PBEsol ΔSCF on r2SCAN+rVV10 geometries gives a Zr atom (bonded to 4 N, and to 2 O of the surface) of intact adsorbed Zr(NMe2)4 on hydroxylated monoclinic ZrO2(-111), with 4.5 bridging OH per nm² (coverage 0.75 per nm²) (remark: not checked against measurements; a bond of the surface opens; less sure for a transition metal in a compound) a Zr 3d5/2 BE shift from Zr bonded to 4 N in gaseous Zr(NMe2)4 of 0.32 eV.